DFT results

Co$_2$InTe$_3$ (space group I$\bar{4}$m2, tetragonal)
functional: DFT-r2SCAN
E$_f$: -0.14 eV per atom

Mg$_2$ZnP$_2$ (space group P3m1, trigonal)
functional: r2SCAN+rVV10
E$_f$: -0.63 eV per atom